Computed values

r2SCAN predicts that rhombohedral N₅Sc₃Ti₂ (R3̄m) has an intermediate principal plasma energy normalized to the largest of 1, a ⟨ε2^inter⟩ (λ = 800–2500 nm) of 10.4, a spectrally averaged (700–1350 nm) volume-normalised absorption of a small nanosphere in water of 21.5 μm² per μm³ and a spectrally averaged (400–700 nm) volume-normalised absorption of a small nanosphere in water of 15.9 μm² per μm³.
r2SCAN predicts that tetragonal CuGeMg (P4/nmm) has an intermediate principal plasma energy normalized to the largest of 1.